First-principles data

| compound | symmetry | method | remark | magnetization M [μB per atom] |
|---|---|---|---|---|
| r-boron monosulfide | - | rev-vdW-DF2 | - | 0.00 |
| InZn3AgS5 | P2_1, #4 | DFT-r2SCAN | - | 0.00 |
| MgLa4Si3O13 | P6_3, #173 | DFT-r2SCAN | - | 0.00 |
| RuMnLaGe2 | I-4m2, #119 | DFT-r2SCAN | - | 0.56 |
| Cu2Ti3O | P4_132, #213 | DFT-r2SCAN | the magnetic order is undecided | 0.00 |
| TaReC | P4/nmm | DFT-r2SCAN | - | 0.00 |
| Ba4Zr3TiO12 | Im-3m | r2SCAN+rVV10 | - | 0.00 |
| CdAg2SiS4 | I-42m, #121 | r2SCAN+rVV10 | - | 0.00 |
| Cu3CoLa4 | Pmm2, #25 | r2SCAN+rVV10 | - | 0.05 |
| Zn7In8Al8SnO32 | Fmm2 | r2SCANh | - | 0.00 |
| PtNiSi2 | P2_1/m, #11 | DFT-r2SCAN | - | 0.00 |
| δ-yttrium(II) hydride | - | r2SCAN+rVV10 | - | 0.00 |
| Ga2Mg5Ba | Immm, #71 | DFT-r2SCAN | - | 0.00 |
| CaAlSiH | P3m1 | DFT-r2SCAN | - | 0.00 |
| GaCdAgSe3 | Cm, #8 | r2SCAN+rVV10 | - | 0.00 |
| Cu3SiS4 | I-42m, #121 | DFT-r2SCAN | - | 0.00 |
| CBrF3 (R-13B1) | Cmc2_1, #36 | r2SCAN+rVV10 | - | 0.00 |
| CrSi2-type niobium digermanide | - | revTPSS | - | 0.00 |
| Mn3TaHf2 | Pbcm, #57 | r2SCAN+rVV10 | the magnetic order is undecided | 0.00 |
| V2Mo2O11 | R-3m | DFT-r2SCAN | - | 0.00 |
| BeZnSi2N4 | Pc, #7 | DFT-r2SCAN | - | 0.00 |
| IrMgO4 | P2/c, #13 | DFT-PBEsol | - | 0.00 |
| inverse spinel dimagnesium titanate | Imma, #74 | DFT-r2SCAN | - | 0.00 |
| Cd2Sn2SbP3 | C2 | DFT-HSE06 | - | 0.00 |